Calculated properties

Calculations on CuInGa3 in P21/m with r2SCAN meta-GGA yield an E_form of 0.0 eV per atom. Calculations on Zr4TiGa3 in Pmm2 with r2SCAN meta-GGA yield an E_form of -0.5 eV per atom. With r2SCAN meta-GGA, we obtain for Mg4NiSn in Immm an E_form of -0.1 eV per atom. With r2SCAN meta-GGA, we obtain for Ca8CuSn2 in C2/m an E_form of -0.4 eV per atom. With r2SCAN meta-GGA, we obtain for La2CoSi in P21/m an E_form of -0.4 eV per atom. With r2SCAN meta-GGA, we obtain for Ca3LaPt8 in P3m1 an E_form of -1.0 eV per atom. Calculations on Nb2RuSi2 in P4/mbm with r2SCAN meta-GGA yield an E_form of -0.7 eV per atom. With r2SCAN meta-GGA, we obtain for LaNi2Sb2 in P4/nmm an E_form of -0.7 eV per atom. With r2SCAN meta-GGA, we obtain for SmPtSn in P-62m an E_form of -1.2 eV per atom. With r2SCAN meta-GGA, we obtain for YGeSe in I4/mmm an E_form of -1.4 eV per atom. With r2SCAN meta-GGA, we obtain for NaH2As3O9 in P-1 an E_form of -1.3 eV per atom. With r²SCAN+U, we obtain for KFe4(PO4)3 in P21/c an E_form of -2.2 eV per atom. With r²SCAN+rVV10, we obtain for Pb3U2Se8 in C2/m an E_form of -0.9 eV per atom. Calculations on Y2PdAg in P21/m with r2SCAN meta-GGA yield an E_form of -0.6 eV per atom. With r2SCAN meta-GGA, we obtain for MnPd6Sn in P4/mmm an E_form of -0.4 eV per atom. With r2SCAN meta-GGA, we obtain for LaMg7 in P-6m2 an E_form of 0.0 eV per atom. With r²SCAN+rVV10, we obtain for BaCaF in P4/nmm an E_form of -2.1 eV per atom. With r2SCAN meta-GGA, we obtain for Mg3CuZn2 in Cmcm an E_form of -0.1 eV per atom. Calculations on ZrNbPd in P4/nmm with r2SCAN meta-GGA yield an E_form of -0.4 eV per atom. With r2SCAN meta-GGA, we obtain for HfCo6Zn5 in Cmmm an E_form of 0.0 eV per atom. Calculations on Rb3PaPu3Se8 in R-3m with r²SCAN+rVV10 yield an E_form of -1.8 eV per atom. Calculations on ScTiAl4 in F-43m with r2SCAN meta-GGA yield an E_form of -0.4 eV per atom. Calculations on Ca5Cu2Cd in I4/mcm with r2SCAN meta-GGA yield an E_form of -0.2 eV per atom. With r²SCAN+rVV10, we obtain for CsK2TcBr8 in P2/m an E_form of -1.3 eV per atom.